First-principles data

| Crystal | Symmetry | System | Functional | Remark | Result |
|---|---|---|---|---|---|
| CuMgFeF6 | #102 | - | r2SCAN+U shifted to the HSE06 gap | - | limiting efficiency of a 0.5-micrometre-thick solar cell based on the direct absorption spectrum 15.2 % |
| Cs4RbAu2H | #12 | - | DFT-r2SCAN | - | magnitude of the Au quadrupole coupling constant 67.2 MHz; highest nuclear quadrupole resonance frequency of gold 33.7 MHz |
| BaPtSb | #187 | - | r2SCAN+rVV10 | - | daylight transmittance of a 10 nm film 45 % |
| MgNi2O4 | #12 | - | r2SCAN+U | - | ΔHf -1.56 eV atom⁻¹ |
| ordered CaTe0.2Se0.8 | #87 | - | r2SCAN+rVV10 and r2SCAN | - | m* (hole polaron) 0.94 m_0 |
| YMg3Au4 | #123 | gold-197 Mössbauer spectra | DFT-r2SCAN | - | Au Mössbauer ΔEQ 0.34 mm/s; electric field gradient Vzz at Au 2.81 ×10²¹ V/m²; asymmetry parameter η of the Au EFG tensor 0.98 |
| RbFeF4 | #127 | - | r2SCAN+SOC | - | Fe orbital moment for magnetization along the c axis 0.011 Bohr magnetons; orbital magnetic moment of iron with spins along the a axis 0.012 Bohr magnetons |
| ordered BaHf0.5Ti0.5O3 | #99 | substitutional Fe on the Hf site (Fe_Hf) | r2SCAN with HSE06 band edges | - | classical barrier height Eb for radiationless electron capture at defect charge 0 0.30 eV; emission peak energy for radiative electron capture in charge state 0 1.28 eV |
| Ca2PdAuP2 | P-6m2 | - | DFT-r2SCAN | - | magnitude of the Au quadrupole coupling constant 614 MHz; highest nuclear quadrupole resonance frequency of gold 307 MHz |
| ScAuIn2 | #139 | gold-197 Mössbauer spectra | DFT-r2SCAN | - | Au Mössbauer ΔEQ -0.40 mm/s; electric field gradient Vzz at Au -3.78 ×10²¹ V/m²; asymmetry parameter η of the Au EFG tensor 0.00 |
| Hf0.1667Si0.1667O0.6667 glass | - | substitutional Ni on the Si site (Ni_Si) | DFT-HSE06 | this method missed its lab check; a learned potential made the glass; only 3 of 6 sites gave a value; often inside a band | standard deviation of the vertical -2 → -3 trap level above the valence band edge, taken over sites 0.32 eV |
| Ti2CoAl3 | #194 | - | r2SCAN+SOC | - | magneto-crystalline anisotropy energy density K_MCA 0.044 MJ/m³; magnetocrystalline energy 0.0081 meV per magnetic atom; magnetocrystalline anisotropy field μ₀H_A 0.30 T; dimensionless magnetic hardness (κ) 0.65; theoretical (BH)_max 26 kJ/m³ |
| LaV2O6(IO3) | Pbcm | La on V's site, site 4c at 0.47 0.25 0, in equilibrium with the phases into which the crystal would decompose | r2SCAN with HSE06 band edges | - | defect formation energy at the valence band maximum (q = +1) 1.99 eV; defect formation energy at the valence band maximum (q = -1) 6.80 eV; defect formation energy at the valence band maximum (q = -2) 8.44 eV |
| La12ScMg3 | #123 | - | DFT-r2SCAN | - | asymmetry parameter η of the Sc EFG tensor 0.00 |
| FeAuSb6 | #12 | gold-197 Mössbauer spectra | r2SCAN+rVV10 | - | Au Mössbauer ΔEQ 0.30 mm/s; electric field gradient Vzz at Au 2.77 ×10²¹ V/m²; asymmetry parameter η of the Au EFG tensor 0.16 |
| Pd6Au2Bi | C2/m | - | DFT-r2SCAN | - | electric field gradient Vzz at Au -6.97 ×10²¹ V/m²; asymmetry parameter η of the Au EFG tensor 0.67; magnitude of the Au quadrupole coupling constant 92.2 MHz; highest nuclear quadrupole resonance frequency of gold 49.4 MHz |
| SrCaSn | #62 | Sr interstitial (Sr_i), growth conditions giving the lowest defect formation energy | r2SCAN with HSE06 band edges | further charges may be stable | defect formation energy at the valence band maximum (q = +2) 1.33 eV; defect formation energy at the valence band maximum (q = +1) 1.98 eV |
| ordered MgTe0.8Se0.2 | #156 | holes | r2SCAN+SOC | - | thermopower at 900 K for a doping level of 1e+18 cm⁻³ 610 uV/K; thermopower at 900 K for a doping level of 1e+19 cm⁻³ 415 uV/K; thermopower at 900 K for a doping level of 1e+20 cm⁻³ 245 uV/K; thermopower at 900 K for a doping level of 1e+21 cm⁻³ 122 uV/K |
| PmBiPa2O8 | #47 | - | DFT-r2SCAN | 4f levels left out | formation energy with SOC -3.359 eV atom⁻¹ |
| V12IrSn3 | #47 | iridium-193 Mössbauer spectra | DFT-r2SCAN | - | Ir Mössbauer ΔEQ -0.19 mm/s; electric field gradient Vzz at Ir -1.17 ×10²¹ V/m²; asymmetry parameter η of the Ir EFG tensor 0.54 |
| V3MoRu2 | P4/mmm | - | r2SCAN+SOC | - | magneto-crystalline anisotropy energy density K_MCA 0.0097 MJ/m³; magnetocrystalline energy 0.0049 meV per magnetic atom |
| Ba2Hf7O16 | #148 | neutral missing Hf atom (v_Hf), 18f site at (0.0, 0.37, 0.88), Hf-rich conditions | DFT-r2SCAN | - | formation enthalpy 14.80 eV |
| La3Ge2 | #127 | - | DFT-r2SCAN | - | ρλ along the worst axis 54.5 ×10⁻¹⁶ Ω m²; degree of spin polarization of the current 14 % |
| Fd-3m C(111) on P-3m1 CaCd2As2(0001) | - | - | r2SCAN+rVV10 with HSE06 band edges | - | Ev(C) - Ev(CaCd2As2) -0.22 eV; Ec(C) - Ec(CaCd2As2) 4.18 eV |